| crystal | space group | system | method | result |
|---|---|---|---|---|
| CoAl(110)/Sr-terminated SrZrO3(101) stack | - | - | r2SCAN+rVV10 with HSE06 band edges | Schottky barrier height for electrons 1.45 eV |
| SiC(110) [F-43m]/SnTe(110) [Fm-3m] heterostructure, fit 2 | - | - | r2SCAN+rVV10 with HSE06 band edges | valence band discontinuity ΔEv (positive if higher in SiC) -2.01 eV; conduction band discontinuity ΔEc (positive if higher in SiC) -0.0387 eV |
| SrZnF4(001) [I41/a]/ZnO(11-20) [P63mc] heterostructure | - | - | r2SCAN+rVV10 with HSE06 band edges | valence band discontinuity ΔEv (positive if higher in SrZnF4) -2.51 eV; conduction band discontinuity ΔEc (positive if higher in SrZnF4) 2.63 eV |
| LaSF | P4/nmm, No. 129 | partner: Ag(001) | r²SCAN | adhesion work on the Ag(001) surface (r2SCAN meta-GGA) 0.54 J/m²; Wad/W_coh with Ag(001) (r2SCAN) 0.27; interface energy γ_int with the (001) face of silver from r²SCAN 1.05 J/m² |